Simulation summary

When Nb3Bi [Pm-3n] is calculated with MS1, the electronic density of states near the Fermi level (within about 0.4 eV) is 0.600 states/eV per atom. When Hf3ScTi4As4 [I4mm] (using the Hf3ScTi4P4 cell parameters) is calculated with DFT-r2SCAN, the electronic density of states near the Fermi level (within about 0.4 eV) is 0.498 states/eV per atom.